Compound  Space group  Theory  Mean density of states in a window of roughly ±0.4 eV centred on E$_F$ [states/eV per atom]
Y$_{10}$FeNiTe$_8$  P4/m, tetragonal  LDA  0.685